Ta3W2Ni4 (I4/mmm) by r2SCAN meta-GGA -> current spin polarization (I_maj − I_min)/(I_maj + I_min) 0.00 %, lowest intraband plasma frequency over all polarization directions 2.43 eV, maximum directional plasma frequency ω_p,max 4.20 eV, resistivity–mean free path product 15.4 10⁻¹⁶ Ω m², ρλ along the best axis 12.0 10⁻¹⁶ Ω m², product of bulk resistivity and mean free path along the least favourable axis 34.1 10⁻¹⁶ Ω m²
Mo2Re3O2N8H5 (Cm), scheme: MBD-FI, parts: layers by HSE06 without dispersion (on r2SCAN+rVV10's structures) -> HSE06 interlayer binding energy without van der Waals correction 81.2 meV/Å^2
La3GeTe2 (10-1) surface (C2/m) by r2SCAN+rVV10 -> electron work function 3.04 eV
Hf4WC4N (I4/m) by r2SCAN+rVV10 -> total magnetic moment per atom 0.00 Bohr magnetons per atom
FrLi2Al6Sb3Te6 (001) surface (P-4m2) by HSE06, as a correction to r2SCAN+rVV10 -> IP_HSE06 1.97 eV, electron affinity (EA) from the HSE06 hybrid functional 0.21 eV
Nb6Si2O11 (R-3m) by HSE06 hybrid DFT -> calculated smallest direct band-gap energy E_g,dir 1.27 eV
W2NiP4 (01-18) surface (R-3m), non-spin-polarized by r2SCAN meta-GGA -> electron work function 4.85 eV
CsLi2TlTiO4 (Pbam) by r2SCAN+rVV10 -> ρ_calc 5.62 g/cm^3, energy above the convex hull of competing phases 98 meV atom⁻¹, cohesive energy (E_coh) 4.75 eV atom⁻¹